First-principles data

C2H4* → CH2CH* + H* on the Al-terminated NiAl(100) surface / r2SCAN+rVV10//rev-vdW-DF2 (remark: not checked against measurements) / ΔE_rxn (species adsorbed separately): 0.05 eV
Br/Ge(100)-(2×1) with Br-Ge-Ge-Br dimers, etch step (*Ge)GeBr3 → *GeBr + GeBr2(g) (GeBr2 leaving; once the site has reacted with 2 Br2), lateral cell size: 1.28 nm² / rev-vdW-DF2//r2SCAN+rVV10 (remark: r2SCAN+rVV10 missed its lab check on desorption; includes the strain of a crowded layer; may include the relief of strain in an etched pit; other bonds change too) / energy change on reaction to the separated products: -0.38 eV / desorption energy of the gas-phase product: 0.48 eV
N2O* dissociation to N2* + O* on C6H6/Mo(110) with 1.7 C6H6 species/nm², periodic surface cell of 1.75 square nanometres / rev-vdW-DF2 (remark: not checked against measurements; an adsorbed state may be short-lived; it may split as it lands) / ΔE_rxn (species adsorbed separately): -3.20 eV
RuCl2(CO)3(ads) → RuCl2(CO)2(ads) + CO(ads) on mixed-terminated (Al/Ru) RuAl(110) / r2SCAN+rVV10//rev-vdW-DF2 (remark: this method puts whole depositions too far uphill; the slab's lower magnetic state isn't used) / ΔE_rxn (species adsorbed separately): -0.83 eV
CH3CH2I* → C2H5* + I* on Ru(0001) with 1.3 2,4-dimethylpentadienyl ligands per nm² preadsorbed, 1.59 nm² cell, dmpd: 2,4-dimethylpentadienyl / RPBE//rev-vdW-DF2 (remark: not checked against measurements) / ΔE_rxn (species adsorbed separately): -1.24 eV
elementary step cyclo[C(CH3)(SiCl2)CHCHCHCH]* → cyclo[C(CH3)(SiCl)CHCHCHCH]* + Cl* on Si-terminated HfSi (210), axes b < c < a / optB88-vdW//rev-vdW-DF2 (remark: not checked against measurements) / ΔE_rxn (species adsorbed separately): -0.59 eV
a-SiOC (9 at.% C, H-free, Si42C10O64 supercell), reaction Si-O + H2S → Si-SH + H-O of one molecule with one Si-O bond, site selected as typical, Si–O distance 1.66 Å, first shell of 3 O and 1 C for the attacked Si and 2 Si for the leaving O, Si–O–Si = 129° / r2SCAN on r2SCAN+rVV10 geometries (remark: the same calculation in r2SCAN+rVV10 missed its lab check on reaction energies; the glass is a bond-switching model; other bonds change too) / energy change on reaction, starting from the free gas and the gas-free glass (negative when favoured): 2.17 eV
the reaction SiF2I2* → SiF2I* + I* on Ni/Si-terminated NiSi(010) (axes b < a < c) / RPBE//rev-vdW-DF2 (remark: not checked against measurements) / ΔE_rxn (species adsorbed separately): -1.28 eV
SiCl2OCH3* dissociation to CH3O* and SiCl2* on the Si termination of ZrSi2(021) (c < a < b setting) / r2SCAN+rVV10//rev-vdW-DF2 (remark: not checked against measurements) / ΔE_rxn (species adsorbed separately): -0.19 eV
Ni(111) bearing 4.8 terrace Br per nm², etch step *NiBr + *Br → NiBr2(g) (the Ni is an adatom, and takes Br from the terrace), in-plane supercell area: 0.83 nm2 / rev-vdW-DF2//r2SCAN+rVV10 (remark: not checked against measurements; another form of the site takes a further ligand with no barrier; the open-shell product is less sure) / ΔE to the separated products: 2.57 eV
glassy GeSe, reaction Ge-Se + H2 → Ge-H + H-Se of one molecule with one Ge-Se bond, for one 2.4 Å Ge–Se bond selected for low product energy, attacked Ge coordinated by 4 Se, leaving Se by 2 Ge, Ge–Se–Ge angle 94° / r2SCAN on r2SCAN+rVV10 geometries (remark: the same calculation in r2SCAN+rVV10 missed its lab check on reaction energies; a learned potential made the glass) / energy change on reaction, starting from the free gas and the gas-free glass (negative when favoured): 0.18 eV
reaction TiCp2* → Ti(cyclo[CCHCHCHCH])(Cp)* + H* on Si-terminated TiSi(210) (axes b < c < a) / rev-vdW-DF2 (remark: this method puts whole depositions too far uphill; the surface itself rearranges; an adsorbate's ring lies on the surface, and has nearly left its metal) / ΔE_rxn (species adsorbed separately): -0.36 eV
the reaction SiH4* → SiH3* + H* on Si-terminated tetragonal WSi2(112) precovered with 16.9 F per nm², 1.24 nm² cell / RPBE//rev-vdW-DF2 (remark: not checked against measurements; the surface itself rearranges; the layer rearranges into a lower form than its reference; the layer rearranges into a higher form than its reference, and a lower one may exist; the layer has a lower arrangement that the search missed; may include a further rebuilding of the surface) / ΔE_rxn (species adsorbed separately): 0.84 eV
amorphous Ta2O5, reaction Ta-O + HCl → Ta-Cl + H-O of one molecule with one Ta-O bond, at one 1.9 Å bond picked as typical, with the attacked Ta bonded to 6 O, and the leaving O to 2 Ta at an angle of 141° to the bond / rev-vdW-DF2 on r2SCAN+rVV10 geometries (remark: the same calculation in r2SCAN+rVV10 missed its lab check on reaction energies; a learned potential made the glass; other bonds change too; the search is unsure in glasses with a metal; the molecule splits at another bond first; the attacked bond doesn't fully break) / energy change on reaction, starting from the free gas and the gas-free glass (negative when favoured): 1.17 eV
the reaction Ir(acac)2* + O* → Ir(CH3C(O)CHC(CH2)O)(acac)* + OH* on Ir(100), acac: acetylacetonate / r2SCAN+rVV10//rev-vdW-DF2 (remark: this method puts whole depositions too far uphill) / ΔE_rxn (species adsorbed separately): -0.91 eV
amorphous SiOCN with 11% H (modelled as Si40O40N18C10H14), reaction Si-C + HBr → Si-Br + H-C of one molecule with one Si-C bond, at one 1.88 Å bond picked as typical, with the attacked Si bonded to 2 O, 1 N and 1 C, and the leaving C to 2 H and 2 Si at angles of 106°, 106° and 129° to the bond / rev-vdW-DF2 on r2SCAN+rVV10 geometries (remark: the same calculation in r2SCAN+rVV10 missed its lab check on reaction energies; the glass is a bond-switching model) / energy change on reaction, starting from the free gas and the gas-free glass (negative when favoured): 1.10 eV
adsorbate-free Si(001)-(2×1) strained biaxially by +3.0% in the surface plane, reaction Bi (second layer) + Si (top layer) → Bi (top layer) + Si (second layer) (direct exchange between the top two layers; the two bonded atoms swap places directly, with no adatom or vacancy to help), 2.51 nm² simulation cell / HSE06-D3(BJ)//r2SCAN+rVV10 (remark: not checked against measurements; a bare dimer is flat rather than buckled in some state; its electronic state is in doubt; on this stretched face a flat dimer may be lower) / energy of reaction: -1.26 eV / reaction energy for forming the product at the most favorable site found: -1.34 eV
AlOF in the amorphous phase, ligand transfer F* + AlH(CH3)2 → H* + AlF(CH3)2, which hands H to a top Al atom (originally bonded to 4 F and 2 O), in-plane supercell area: 1.39 nm2 / HSE06-D3(BJ)//r2SCAN+rVV10 (remark: not checked against measurements; one site of one small amorphous model; the ligand ends on another atom; the starting site has a lower form) / reaction energy at infinite separation of both reactants and products: 0.05 eV / product desorption energy: 1.74 eV
glassy La2Si2O7, reaction Si-O + H2 → Si-H + H-O of one molecule with one Si-O bond, one site selected for a low-lying product, d(Si–O) = 1.64 Å, attacked Si with 4 O neighbors, leaving O with 1 Si and 2 La, ∠ at O = 96° and 108° from this bond / rev-vdW-DF2 on r2SCAN+rVV10 geometries (remark: the same calculation in r2SCAN+rVV10 missed its lab check on reaction energies; a learned potential made the glass; other bonds change too; the search is unsure in glasses with a metal) / energy change on reaction, starting from the free gas and the gas-free glass (negative when favoured): 0.38 eV
β-Si3N4(0001) with 6.0 OH and 6.0 NH per nm², etch step (*N)2SiF2 + HF(g) + H2O(g) → (*N)SiF3 + *NH + H2O(g) (HF breaking the Si-N back bond, with H2O as the proton's relay; once the site has reacted with 1 HF; the site also has a dative bond to *NH2), 1.50 nm² cell / HSE06-D3(BJ)//r2SCAN+rVV10 (remark: not checked against measurements; other bonds change too; the surface is metastable, as it has a lower form) / reaction energy ΔE at the most favourable site found (isolated reactants to isolated products): -1.58 eV
CH3C(CH2)(CH3)NH2* → CH3C(CH2)2NH2* + H* on Pt(111) / r2SCAN+rVV10//rev-vdW-DF2 (remark: not checked against measurements) / ΔE_rxn (species adsorbed separately): -0.47 eV
SiH3Cl* → SiH3* + Cl* on CsCl-type RuSi(110), Ru/Si termination, 2.1 C(CH2)3 per nm² precoverage, 0.97 nm² cell, tmm: trimethylenemethane / optB88-vdW//rev-vdW-DF2 (remark: not checked against measurements; it may split as it lands) / ΔE_rxn (species adsorbed separately): -0.07 eV
elementary step SiBrCH3* + * → CH3* + SiBr* on W(110) / RPBE//rev-vdW-DF2 (remark: not checked against measurements) / ΔE_rxn (species adsorbed separately): -3.39 eV
reaction SiH3Cl* → SiH2Cl* + H* on Si-terminated CoSi2(111) precovered with 6.3 CH2CHCH2 per nm², periodic surface cell of 1.12 square nanometres / rev-vdW-DF2 (remark: not checked against measurements; the surface itself rearranges; the layer rearranges into a higher form than its reference, and a lower one may exist; the search may have missed a lower arrangement of the layer) / ΔE_rxn (species adsorbed separately): 0.55 eV
bare rutile-phase SnO2(110) slab, ligand transfer O* + NbCl5 → O-NbCl4* + Cl*, which hands Cl to a top Sn atom (originally bonded to 5 O), in-plane supercell area: 1.29 nm2 / r2SCAN+rVV10 (remark: not checked against measurements; sensitive to the slab's thickness) / reaction energy from the separated reactants to the product: -3.03 eV
reaction of adsorbed Mo(NH2)I4 with adsorbed H to produce adsorbed Mo(NH2)I3 and HI on the Mo/N-terminated (001) surface of β-Mo2N / rev-vdW-DF2 (remark: this method puts whole depositions too far uphill; close to its periodic image, so may depend on the cell's size; the program warned about an electronic state) / ΔE_rxn (species adsorbed separately): 1.15 eV
reaction Mo(PF3)3* → Mo(PF3)2* + PF3* on Mo/Si-terminated tetragonal MoSi2(110) / RPBE//rev-vdW-DF2 (remark: this method puts whole depositions too far uphill; a ligand is bound by another atom than usual) / ΔE_rxn (species adsorbed separately): -0.04 eV
cyclo[CH2CH2CH2CHCH](ads) → cyclo[CH2CH2CHCHCH](ads) + H(ads) on Al/Cu-terminated CuAl(001) (η2 phase, axes b < c < a) / RPBE//rev-vdW-DF2 (remark: not checked against measurements) / ΔE_rxn (species adsorbed separately): 0.43 eV
bare monoclinic WO3(001), reaction N2H4 → NHNH2* + H* (dissociative adsorption), 1.08 nm² cell / RPBE//r2SCAN+rVV10 (remark: not checked against measurements; charge probably enters the slab's conduction band, so it's sensitive to the k-mesh and method) / reaction energy relative to the separated reactants: 0.47 eV
hydroxylated In2O3 (bixbyite) (111), 3.4 bridging OH/nm^2, reaction OH* + HCOOH → O2CH* + H2O (surface group's replacement), 1.78 nm² simulation cell / HSE06-D3(BJ)//r2SCAN+rVV10 (remark: not checked against measurements; the product isn't quite the equation's) / E_rxn (separated products vs. separated reactants): -0.93 eV / energy change from separated reactants to products still adsorbed on the surface: -1.57 eV / desorption energy of the gaseous product: 0.65 eV
the reaction Ni(tmeda)(C2H4)Cl* → Ni(tmeda)Cl* + C2H4* on Al-terminated Ni2Al3(10-11), tmeda: tetramethylethylenediamine / optB88-vdW//rev-vdW-DF2 (remark: this method puts whole depositions too far uphill) / ΔE_rxn (species adsorbed separately): -2.13 eV
splitting of surface-bound SiH4 into adsorbed SiH3 and one hydrogen adatom on the silicon-terminated (110) face of Mo3Si precovered with 17.7 fluorine atoms per square nanometer, periodic surface cell of 1.35 square nanometres / RPBE//rev-vdW-DF2 (remark: not checked against measurements; the surface itself rearranges; it may split as it lands; the layer rearranges into a higher form than its reference, and a lower one may exist) / ΔE_rxn (species adsorbed separately): 2.19 eV